Hf3Sc3Mn2Ru4 (I4/mmm) | DFT (r2SCAN) (remark: doubtful: it includes the strain energy of another functional's geometry) | mixing enthalpy with respect to P4/mmm Sc3MnRu2 and P4/mmm Hf3MnRu2 6.813 meV atom⁻¹